Calculated properties

Crystal  System  Method  Remark  Result
dicobalt hexacarbonyl tert-butylacetylene adsorbed on bare RuAl(110)  1.00 intact molecules per nm²  r2SCAN+rVV10  at best metastable, as a reacted form is lower in r2SCAN+rVV10  largest Δd(C-O) on adsorption 0.095 angstrom; maximum change in Co–Co bond length upon adsorption 0.053 angstrom
hexafluoroacetylacetone (enol) adsorbed on bare AlN(10-10)  1.08 intact molecules per nm²  r2SCAN+rVV10  at best metastable, as a reacted form is lower in r2SCAN+rVV10  largest Δd(C-O) on adsorption 0.104 angstrom